- Ag₂Mg₅Zn [Pbam], Li incorporated on the Zn sublattice, 1 in 4: r2SCAN DOS within ~0.4 eV of EF 0.276 states/eV per atom
- Pd₃S [Cmcm], Mo incorporated on the Pd sublattice (10-fold site), 1 in 24: TM DOS within ~0.4 eV of EF 0.574 states/eV per atom
- Hf2ZrSe2Te4 [P3m1], P substituting for Se (next to 3 Zr), 1 in 8: rVV10 DOS within ~0.4 eV of EF 0.235 states/eV per atom
- AgAu₄Cu₂ [Pbam]: PBEsol DOS within ~0.4 eV of EF 0.316 states/eV per atom
- Pd₇W [I4/mmm], Cu incorporated on the Pd sublattice (next to 8 Pd and 4 W), 14.3% Cu: TASK DOS within ~0.4 eV of EF 0.831 states/eV per atom
- Cu₂NiPtSc₂Sn₂ [P4̄m2]: LDA DOS within ~0.4 eV of EF 0.391 states/eV per atom
- Hf₇N₆Zr [Pm], neutral N monovacancy (site 5 of 6), 28-atom cell: HSE06 DOS within ~0.4 eV of EF 0.276 states/eV per atom
- B₂LaNRh₂ [I4/mmm], neutral B-on-Rh antisite, 30-atom cell: r2SCAN DOS within ~0.4 eV of EF 0.238 states/eV per atom